Calculated properties

HSE06 hybrid DFT gives NaLi₂Ce₃S₆ (C2/m) a maximum local spin moment of 0.981 μ_B and a ΔE_mix vs. R3̄m NaCeS₂ and R3̄m LiCeS₂ of 7.407 meV atom⁻¹.